Simulation summary

LDA run on V3Pd2 in I4/mmm finished: volume = 13.3 Å³ per atom
HSE06 run on WAlB4 in P6/mmm finished: volume = 8.6 Å³ per atom